[ωB97M-V//ωB97X-D3(BJ)] gas-phase reaction HfI4 + SiF(OH)(OSiH3)2 → Hf(OSiF(OSiH3)2)I3 + HI, second reactant: a molecular model of a silanol beside a fluoride; surface modeled: silica (remark: another of the model's groups binds in the highest saddle, which may lie too low): Eckart tunneling factor at the highest transition state (100 °C) = 1, Eckart tunneling factor at the highest transition state (200 °C) = 1, Eckart tunneling factor at the highest transition state (300 °C) = 1, Eckart tunneling factor at the highest transition state (400 °C) = 1
[B2GP-PLYP-D3(BJ)//ωB97X-D3(BJ)] the gas-phase dissociative electron attachment e⁻ + GeCl3(OSiMe3) → GeCl3⁻ + OSiMe3 (remark: not checked against measurements): thermochemical threshold energy at 0 K = 0.76 eV
[transition-state theory with Eckart tunneling on PW6B95-D3(BJ)//ωB97X-D3(BJ)] bimolecular gas-phase exchange MoOCl3 + SiH2I2 → MoOCl2I + SiH2ClI (remark: not checked against measurements): log10 of the rate constant in cm³ molecule⁻¹ s⁻¹ (100 °C, high-pressure limit) = -18.9, log10 of the rate constant in cm³ molecule⁻¹ s⁻¹ (200 °C, high-pressure limit) = -18.3, log10 of the rate constant in cm³ molecule⁻¹ s⁻¹ (300 °C, high-pressure limit) = -17.9, log10 of the rate constant in cm³ molecule⁻¹ s⁻¹ (400 °C, high-pressure limit) = -17.6
[PBE0-D3(BJ)//ωB97X-D3(BJ)] gas-phase dissociative electron attachment e⁻ + SiCl(OEt) → Si(OEt)⁻ + Cl (remark: not checked against measurements): thermochemical threshold energy at 0 K = 4.05 eV
[ωB97M-V//ωB97X-D3(BJ)] gas-phase dissociation ZrCp2Me → ZrCp2 + CH3 (remark: not checked against measurements): bond dissociation energy at 0 K = 2.96 eV
[r2SCAN with semicore states] low-density amorphous structure of InGaZnO4 at 5.53 grams per cubic centimetre, O atom (bonded to 2 In and 1 Ga at 1.83 to 2.11 Å), quenched structure 2, no defects (remark: such values missed their lab check; a learned potential made the glass): quadrupole coupling C_Q of ¹⁷O = 5.47 MHz
[optB88-vdW//rev-vdW-DF2] cyclo[CH2CH2CH2CH2CH2] adsorbed on Si-terminated ZrSi2(021) (axes c < a < b) (remark: the same calculation in rev-vdW-DF2 missed its lab check): adsorption energy (negative if bound) = -0.50 eV, formation energy (against CH4(g) and H2(g)) = 2.98 eV
[rev-vdW-DF2] the reaction Si(CH3)2(N(C(CH3)(NCH3))(CH3))* → Me-amd* + Si(CH3)2* on Ru(0001), Me-amd: N,N'-dimethylacetamidinate (remark: not checked against measurements): reaction energy (each species adsorbed separately) = -0.16 eV